Calculated properties

formula, symmetry, system, theory, remark, result
InGaZnO4, P2/m, "Tc on Ga's site, Ga and Zn ordered in rows, charge 0, spin 2, about Cs symmetry, nucleus: In with 6 O at 2.14 to 2.22 Å, 3.64 Å from the atom with the most spin, mean of 2 alike", DD-PBE0 on HSE06 geometries, -, NQCC of ¹¹⁵In 157 MHz; integrated spin magnetization in the atom's Voronoi volume 0.005 electrons
bixbyite In2O3, Ia-3, "vanadium (V, which isn't a vacancy) on In's site, charge +1, spin 1/2, on the In site with 6 O at a mean 2.19 Å, about C2 symmetry, nucleus: In with 6 O at 2.13 to 2.26 Å, 3.35 Å from the atom with the most spin, mean of 2 alike", PBEsol on HSE06 geometries, "the sign means little, as η is near 1", NQCC of ¹¹⁵In 93.2 MHz
GaN (gallium nitride), -, "In_Ga-V_Ga associate, charge -2, spin 1/2, about Cs symmetry, nucleus: In with 4 N at 2.07 to 2.17 Å, part of the defect, 2.07 Å from the atom with the most spin", DD-PBE0 on HSE06 geometries, -, NQCC of ¹¹⁵In 203 MHz; integrated spin magnetization in the atom's Voronoi volume -0.004 electrons
baddeleyite-type HfO2, -, "In_Hf-Sn_Hf associate, charge 0, spin 1/2, about C1 symmetry, nucleus: In with 7 O at 2.10 to 2.38 Å, part of the defect, 2.22 Å from the atom with the most spin", r2SCAN on HSE06 geometries, "a lower, rearranged state exists", NQCC of ¹¹⁵In 103 MHz; integrated spin magnetization in the atom's Voronoi volume -0.005 electrons
rutile O2Sn, #136, "In_Sn-N_O associate, charge +3, spin 1/2, about C1 symmetry, nucleus: In with 4 O at 1.97 to 2.23 Å and 1 N at 2.29 Å, part of the defect, 2.29 Å from the atom with the most spin", PBEsol on HSE06 geometries, -, NQCC of ¹¹⁵In 293 MHz; integrated spin magnetization in the atom's Voronoi volume 0.023 electrons